Computed values

Calculations on InGa2 [I4/mmm] with DFT-PBEsol yield an E_f of 0.04 eV per atom.
Calculations on orthorhombic Al7N3As3Sb [Imm2, orthorhombic] with SG4 (remark: doubtful: it includes the strain energy of another functional's geometry) yield an E_f of -0.41 eV per atom.
Calculations on monoclinic WTiSn2Se8 [C2/m, monoclinic] with WC (remark: doubtful: it includes the strain energy of another functional's geometry) yield an E_f of -0.50 eV per atom.
Calculations on cubic MgMnRh2 [Fm-3m, cubic] with RPA@PBEsol (remark: not the ground state; doubtful: it includes the strain energy of another functional's geometry) yield an E_f of -0.37 eV per atom.